First-principles data

Compound	Symmetry	Case	Functional	Remark	Result	experiment
thenardite (Na2SO4)	Fddd	-	DFT (PBEsol)	-	frequency of the lowest Γ-point optical mode (negative values denote imaginary frequencies) 78.64 1/cm; average ε_∞ 2.270; polarization-averaged long-wavelength refractive index 1.507	refractive index = 1.485 (at 589 nm)
ordered Na₂AuSb₀.₅As₀.₅	#38	-	HSE06@PBE	-	calculated band gap E_g 0.73 eV	-
MgPbO₂	-	two-dimensional structure	DFT-LDA	-	calculated minimum direct energy gap 3.346 eV	-
SnSe₂	-	two-dimensional structure	optB88-vdW	without LO-TO splitting	highest-frequency Γ mode without LO–TO splitting 251 1/cm	-
Sc₆GaC₂Bi	#123	+3% [001] uniaxial strain	DFT (PBE)	-	near-Fermi-level density of states (DOS, window half-width ≈ 0.2 eV) 0.526 states/eV per atom	-
CaZnO₂	#115	biaxially strained by +0.75% in the (001) plane	DFT (PBEsol)	-	calculated minimum direct energy gap 1.807 eV	-
rock-salt ScN	#225	-	optB88-vdW	-	ν_H 0.190; polycrystalline P-wave velocity 9.933 km/s; aggregate shear-wave velocity V_S 6.143 km/s; Debye temperature (elastic) 895.4 K	Debye temperature = 721 K
WTiO₄	#65	-	DFT (PBE)	-	longest Ti–neighbour distance in the first coordination sphere 2.022 angstrom	-